First-principles data

Calculations on BiSc3S6 (P21/m) with r²SCAN yield an isochoric specific heat at 298 K of 0.424 J/(g K). With r²SCAN, we obtain for Bi2Cu2O2SSe (P4mm) an isochoric specific heat at 298 K of 0.267 J/(g K). With r²SCAN+rVV10, we obtain for ZnIn2Te2S2 (P1) an isochoric specific heat at 298 K of 0.268 J/(g K). Calculations on HNa2O5PZn (P21/c) with r²SCAN yield an isochoric specific heat at 298 K of 0.759 J/(g K). With r²SCAN+rVV10, we obtain for NaPrTe2 (Fd-3m) an isochoric specific heat at 298 K of 0.233 J/(g K). Calculations on UOBr3 (uranium oxide tribromide) (P42/mnm) with r²SCAN+rVV10 yield an isochoric specific heat at 298 K of 0.237 J/(g K). Calculations on Ca3Mo2O7 (Cc) with r²SCAN+U yield an isochoric specific heat at 298 K of 0.560 J/(g K). Calculations on CsCd4As3 (P4/mmm) with r²SCAN+rVV10 yield an isochoric specific heat at 298 K of 0.241 J/(g K). With r²SCAN+rVV10, we obtain for inverse perovskite NSbSr3 an isochoric specific heat at 298 K of 0.294 J/(g K). Calculations on MnS3Zn2 (Cc) with r²SCAN yield an isochoric specific heat at 298 K of 0.480 J/(g K). With r²SCAN+rVV10, we obtain for BaLiP (P63/mmc) an isochoric specific heat at 298 K of 0.389 J/(g K). With r²SCAN+U, we obtain for CrFO4S (P-1) an isochoric specific heat at 298 K of 0.677 J/(g K). With r²SCAN, we obtain for Y6MnSi2S14 (P3) an isochoric specific heat at 298 K of 0.467 J/(g K). With r²SCAN+rVV10, we obtain for BaCsPS4 (Pnma) an isochoric specific heat at 298 K of 0.361 J/(g K). With r²SCAN, we obtain for perovskite CuSeO3 (Pnma) an isochoric specific heat at 298 K of 0.503 J/(g K). Calculations on Ca2V2O7 (calcium pyrovanadate) (C2/m) with r²SCAN yield an isochoric specific heat at 298 K of 0.694 J/(g K). With r²SCAN+rVV10, we obtain for CeRb2S6Sc2 (C2/m) an isochoric specific heat at 298 K of 0.428 J/(g K). With r²SCAN+rVV10, we obtain for Cs2Se3 (Cmc21) an isochoric specific heat at 298 K of 0.242 J/(g K). Calculations on Ba2Bi2O5 (P21/c) with r²SCAN yield an isochoric specific heat at 298 K of 0.255 J/(g K). Calculations on C8H18Cl4Si2 (P-1) with r²SCAN+rVV10 yield an isochoric specific heat at 298 K of 1.06 J/(g K). With r²SCAN+rVV10, we obtain for Br5CdCs3 (I4/mcm) an isochoric specific heat at 298 K of 0.243 J/(g K). With r²SCAN, we obtain for double perovskite Ca2INaO6 an isochoric specific heat at 298 K of 0.585 J/(g K). Calculations on ordered Mg0.5Hg0.5Te (P-4m2) with r²SCAN+rVV10 yield an isochoric specific heat at 298 K of 0.199 J/(g K). Calculations on CuF2O3W (P21/m) with r²SCAN yield an isochoric specific heat at 298 K of 0.405 J/(g K).